First-principles data

orthorhombic ordered Ta1.5Nb0.5WRu in Pmm2
functional: PBEsol+DMFT
largest lasting moment of a d shell in the paramagnet: 0.062 μB
largest instantaneous moment of a d shell: 1.708 μB
mass enhancement of the quasiparticles: 1.063

A15 Nb3Au, ε_[001] = +0.75%, uniaxial
functional: PBEsol+DMFT
largest lasting moment of a d shell in the paramagnet: 0.210 μB
largest instantaneous moment of a d shell: 1.757 μB
mass enhancement of the quasiparticles: 1.164

CuAsSe4 in I41md
functional: PBEsol+DMFT
largest lasting moment of a d shell in the paramagnet: 0.013 μB
largest instantaneous moment of a d shell: 0.529 μB
mass enhancement of the quasiparticles: 1.004

tetragonal Fe5 Mn1 Si2 in P-4m2
functional: PBEsol+DMFT
largest lasting moment of a d shell in the paramagnet: 2.200 μB
largest instantaneous moment of a d shell: 2.511 μB

orthorhombic Cu1 Ni6 Ti5 in Immm
functional: PBEsol+DMFT
largest lasting moment of a d shell in the paramagnet: 0.208 μB
largest instantaneous moment of a d shell: 1.643 μB
mass enhancement of the quasiparticles: 1.264

orthorhombic Co3 Ga1 Ni2 in Cmmm
functional: PBEsol+DMFT
largest lasting moment of a d shell in the paramagnet: 0.901 μB
largest instantaneous moment of a d shell: 1.615 μB
mass enhancement of the quasiparticles: 2.379

rhombohedral Bi1 Co2 Mg1 O6 in R3, at 4 gigapascals
functional: PBEsol+DMFT
largest lasting moment of a d shell in the paramagnet: 0.285 μB
largest instantaneous moment of a d shell: 1.304 μB
mass enhancement of the quasiparticles: 1.324

Sn2TiTe2Se4 in C2/m, -3% biaxial strain in the (001) plane, other dimensions held
functional: PBEsol+DMFT
largest lasting moment of a d shell in the paramagnet: 0.100 μB
largest instantaneous moment of a d shell: 1.466 μB
mass enhancement of the quasiparticles: 1.048